DFT results

crystal; space group; method; remark; mixing energy relative to Pb5ZnTe6 and Pb5CdTe6 in the C2/m structure [meV/atom]
Pb10ZnCdTe12; C2/m; MACE-MPA-0 (machine-learned potential); doubtful: the cell and its end members may not have kept one structure; 0.167